Calculations on Ni6FeMn (P4/mmm) (-2.4% biaxial strain in the (110) plane) with PBEsol yield a magnetization M of 1.21 μ_B/atom.